DFT results

* AuAg3, (0001) film, thickness ~10 Å, Cu replacing the outermost Ag atoms: LDA (remark: doubtful) density of states within about 0.2 eV of the Fermi level 0.310 states/eV per atom
* tetragonal BaNiS2 in P4/nmm, tetragonal: vdW-DF-cx density of states within about 0.2 eV of the Fermi level 0.460 states/eV per atom
* tetragonal ordered Hf0.5Zr0.5C in P4/mmm, tetragonal: GGA-PBEsol density of states within about 0.2 eV of the Fermi level 0.143 states/eV per atom
* NiTi2 in Fm-3m, (111) surface, 6.8 Å film: GGA-PBE density of states within about 0.2 eV of the Fermi level 2.062 states/eV per atom
* (010)-oriented monoclinic ordered NiGe0.5Si0.5 surface in P21/m, monoclinic, 5.1 Å thick film: GGA-PBEsol density of states within about 0.2 eV of the Fermi level 0.461 states/eV per atom
* (110)-oriented orthorhombic ordered Hf0.5Ti0.5GeSi surface in F222, orthorhombic, 6.5 Å thick film: GGA-PBEsol density of states within about 0.2 eV of the Fermi level 0.478 states/eV per atom
* (10-10)-oriented NiAs-type NiBi surface, 10.7 Å thick film: GGA-PBE (remark: doubtful: the k-mesh, or the interpolation on it, may be too coarse) density of states within about 0.2 eV of the Fermi level 0.687 states/eV per atom
* (110)-oriented Heusler TiAlRu2 surface, 8.5 Å thick film: r²SCAN density of states within about 0.2 eV of the Fermi level 0.610 states/eV per atom
* Pt, (001) film, about 10 Å thick, with Rh for the outermost Pt: GGA-PBEsol density of states within about 0.2 eV of the Fermi level 2.120 states/eV per atom
* NiAl, (110) film, around 12 Å in thickness: r²SCAN density of states within about 0.2 eV of the Fermi level 0.461 states/eV per atom
* (111)-oriented cubic Pd3In surface in Pm-3m, cubic, 9.1 Å thick film: LDA density of states within about 0.2 eV of the Fermi level 0.788 states/eV per atom
* PtNiGeSi, (110) film, about 7 Å thick ({110} on the underlying tetragonal axes), with V for the outermost Ge: GGA-PBE density of states within about 0.2 eV of the Fermi level 0.803 states/eV per atom, spin polarisation near the Fermi level 22.85 %, largest spin moment on one atom 1.093 μB
* (111)-oriented Pd surface, 9.1 Å thick film: revPBE density of states within about 0.2 eV of the Fermi level 2.329 states/eV per atom
* TaW, (100) film, thickness ~8 Å, Nb replacing the outermost Ta atoms: GGA-PBEsol density of states within about 0.2 eV of the Fermi level 1.057 states/eV per atom
* (110)-oriented tetragonal HfZr2CN2 surface in I4mm, tetragonal, 9.2 Å thick film: LDA density of states within about 0.2 eV of the Fermi level 0.198 states/eV per atom
* PtSn4 in Ccce, (001) surface, 9.8 Å film: GGA-PBEsol density of states within about 0.2 eV of the Fermi level 0.530 states/eV per atom
* (111)-oriented L12 CuNi3 surface, 4.0 Å thick film: GGA-PBEsol density of states within about 0.2 eV of the Fermi level 1.435 states/eV per atom, spin polarisation near the Fermi level -68.79 %, largest spin moment on one atom 0.584 μB
* 1T-FeCl2 in P-3m1, sheet, 2 layers: rev-vdW-DF2 density of states within about 0.2 eV of the Fermi level 0.804 states/eV per atom, spin polarisation near the Fermi level -100 %, largest spin moment on one atom 3.498 μB
* ZrVP in Pnma, (001) surface, 7.8 Å film: GGA-PBEsol density of states within about 0.2 eV of the Fermi level 0.833 states/eV per atom
* Si3C2Ge in I-4m2, (100) surface, 6.6 Å film: GGA-PBE density of states within about 0.2 eV of the Fermi level 0.203 states/eV per atom
* tetragonal CuSe in P4/nmm, tetragonal, sheet, 2 layers thick: PBE+D3 density of states within about 0.2 eV of the Fermi level 0.665 states/eV per atom
* TiMo in Cmmm, (010) surface, 13.9 Å film: LDA density of states within about 0.2 eV of the Fermi level 1.176 states/eV per atom
* Co3Se4 in C2/m, (001) surface, 5.3 Å film: LDA density of states within about 0.2 eV of the Fermi level 0.987 states/eV per atom, spin polarisation near the Fermi level 2.02 %, largest spin moment on one atom 0.314 μB
* (010)-oriented orthorhombic Hf2TiCN2 surface in Imm2, orthorhombic, 4.5 Å thick film: GGA-PBE density of states within about 0.2 eV of the Fermi level 0.478 states/eV per atom